Crystal  Symmetry  System  Functional  Cell volume per atom [A^3/atom]
Ta2CSe2  R-3m  -  LDA  16.5
Hf3Ga  Pm-3n  -  MS-B86bl  19.9
CoMn  Pmma  under 8 GPa pressure  PBEsol  9.8
TiCs2Br4Cl2  I4/mmm  -  r²SCAN+rVV10  32.0